First-principles data

1. deprotonation of [WO(C6H4O2)(OH)2(H2O)] to [WO2(C6H4O2)(OH)(H2O)]⁻ and H⁺ in aqueous solution, ligand, in any protonation state: catecholate: DLPNO-CCSD(T)/CBS//B3LYP-D4 plus ωB97M-V/SMD solvation with no outer waters and a literature proton hydration energy (remark: the same calculation in ωB97M-V/SMD missed its lab check; the method's mean absolute error on like measurements is 4.4 log units) acidity constant pK_a at 25 °C -1.1
2. [SiF2(OH)2](aq) + H2O ⇌ [SiF2(OH)3]⁻(aq) + H⁺(aq): LC-ωPBE-D3(BJ)/SMD//B3LYP-D4 with no outer waters and a literature proton hydration energy (remark: the same calculation in ωB97M-V/SMD missed its lab check; the method's mean absolute error on like measurements is 4.1 log units) acidity constant pK_a at 25 °C 5.1
3. deprotonation of [BF2(OH)(H2O)] to [BF2(OH)2]⁻ and H⁺ in aqueous solution: DLPNO-CCSD(T)/CBS//B3LYP-D4 plus ωB97M-V/SMD solvation with no outer waters and a literature proton hydration energy (remark: the same calculation in ωB97M-V/SMD missed its lab check; the method's mean absolute error on like measurements is 4.4 log units) acidity constant pK_a at 25 °C 0.1
4. formation of [Bi(H2PO4)(OH)(H2O)4]⁺(aq) from [Bi(H2PO4)(H2O)7]²⁺(aq) with release of H⁺ and 2 H2O into solution, ligand, in any protonation state: phosphate: LC-ωPBE-D3(BJ)/SMD//B3LYP-D4 with no outer waters and a literature proton hydration energy (remark: the same calculation in ωB97M-V/SMD missed its lab check; the method's mean absolute error on like measurements is 4.1 log units) acidity constant pK_a at 25 °C -2.9
5. the aqueous equilibrium C2HO4⁻ ⇌ C2O4²⁻ + H⁺, ligand, in any protonation state: oxalate: PBE0-D3(BJ)/SMD//B3LYP-D4 with 12 explicit outer waters (remark: the method's mean absolute error on like measurements is 1.6 log units) acidity constant pK_a at 25 °C 3.4
6. [Fe(C2H3N3)(H2O)5]3+ = [Fe(C2H3N3)(OH)(H2O)4]2+ + H+ (aqueous), ligand, in any protonation state: 1,2,4-triazole: ωB97M-V/C-PCM//B3LYP-D4 with no outer waters and a literature proton hydration energy (remark: the same calculation in ωB97M-V/SMD missed its lab check) acidity constant pK_a at 25 °C -13.7
7. aqueous equilibrium [Ge(C4H4O6)(OH)3(H2O)]⁻ ⇌ [Ge(C4H3O6)(OH)3]²⁻ + H2O + H⁺, ligand, in any protonation state: L-tartrate: DLPNO-CCSD(T)/CBS//B3LYP-D4 plus ωB97M-V/SMD solvation with no outer waters and a literature proton hydration energy (remark: the same calculation in ωB97M-V/SMD missed its lab check; the method's mean absolute error on like measurements is 4.4 log units) acidity constant pK_a at 25 °C 0.2
8. aqueous equilibrium [Zr(H2O)8]⁴⁺ ⇌ [Zr(OH)(H2O)6]³⁺ + H2O + H⁺: PBE0-D3(BJ)/SMD//B3LYP-D4 with no outer waters and a literature proton hydration energy (remark: the same calculation in ωB97M-V/SMD missed its lab check; the method's mean absolute error on like measurements is 4.1 log units) acidity constant pK_a at 25 °C -6.0